Computed values

Task: estimate the PBEsol result for Zn₄S₃Se (Pm, #6) (under uniaxial strain of +0.75% in the [001] direction).
Answer: effective mass of electrons 0.15 m_0

Q: What does TPSS give for Be2C (Fm-3m) (-2.25% uniaxial strain along [111], other dimensions held)?
A: The effective mass of electrons is 0.29 m_0.

Q: What does LDA give for Cd₅STe₄ (R3m, #160) (remark: doubtful: the gap is so narrow that the bands may be inverted)?
A: The effective mass of electrons is 0.05 m_0.

Task: estimate the r2SCAN result for Ag₂GeS₃ (Cmc2₁, #36).
Answer: effective mass of electrons 0.17 m_0

Task: estimate the r2SCAN result for a free-standing 2D crystal of HfTe₂I₂.
Answer: effective mass of electrons 0.78 m_0

Q: What does r2SCAN give for InAlN2 (P3m1)?
A: The effective mass of electrons is 0.17 m_0.

Q: What does PBEsol give for CdInGaS₄ (P222, #16)?
A: The effective mass of electrons is 0.19 m_0.

Q: What does PBE give for Be₂Zn₂S₃Se (P3m1, #156)?
A: The effective mass of electrons is 0.24 m_0.

Task: estimate the mBJ result for MgZn₄S₄Se (R3m, #160).
Answer: effective mass of electrons 0.27 m_0

Q: What does PBE+D3(BJ) give for TaVSe₅ (Pm, #6) ((001) biaxial strain, ε∥ = +2%, ε⊥ = 0) (remark: doubtful: the gap is so narrow that the bands may be inverted)?
A: The effective mass of electrons is 1.82 m_0.

Q: What does LDA give for CaPbZrTiO6 (Amm2) (remark: doubtful)?
A: The effective mass of electrons is 0.86 m_0.

Q: What does PBE give for K₂La₂Ti₃O₁₀ (I4/mmm, #139) (+1.6% isotropic strain within the (110) plane)?
A: The effective mass of electrons is 0.65 m_0.

Q: What does GFN1-xTB (tight binding) give for WS₂ (tungsten disulphide) (P6₃/mmc, #194) (under uniaxial strain of +0.75% in the [11̄00] direction) (remark: doubtful)?
A: The effective mass of electrons is 0.58 m_0.

Q: What does PBE give for YScGa₄N₆ (Cm, #8)?
A: The effective mass of electrons is 0.42 m_0.

Task: estimate the rVV10 result for CdB2ZrO6 (R-3) (-1% biaxial strain in the (0001) plane).
Answer: effective mass of electrons 0.65 m_0

Q: What does LDA give for Al₃B₅N₈ (Pmm2, #25)?
A: The effective mass of electrons is 0.69 m_0.